First-principles data

crystal & case & functional & remark & Zn 1s binding energy shift without final-state effects, relative to the Zn average in the defect-free film [eV] & initial-state Zn 1s core-level shift (CLS) from the same atom's binding energy in the pristine structure [eV] \\
\hline
amorphous oxide with a metal composition of In:Ga:Zn = 2:3:1 & Zn atom (bonded to 3 O; to 4 O without the defect; 2.92 Å from the defect) at an O vacancy (charge 0; the missing O was bonded to 2 Ga and 1 Zn; nearest metals Ga at 0.9 Å, Ga at 2.0 Å, Zn at 2.2 Å, Zn at 2.9 Å and Ga at 3.2 Å) & DFT-r2SCAN & not checked against measurements; a learned potential made the glass; includes a lasting rearrangement of the glass; with the core hole its sign may differ & 0.18 & 0.29 \\